Simulation summary

Within transition-state theory on r2SCAN+rVV10, the reaction N-H* + SiH4 → N-SiH3* + H2 on amorphous Si3N4 film surface with NH2 and NH site densities of 4.3 and 4.3 nm⁻², respectively (1.16 nm² slab cell, gas phase at 10 Pa) (remark: not checked against measurements; its edge-sharing tetrahedra may be unusually reactive; one patch of a glass that a learned potential made; the slab has a lower form) is found to have a lg(A/s⁻¹), desorption of the gaseous product, T = 250 °C of 12.6 and a base-10 logarithm of the product desorption rate constant in s⁻¹ at 250 °C of 12.7.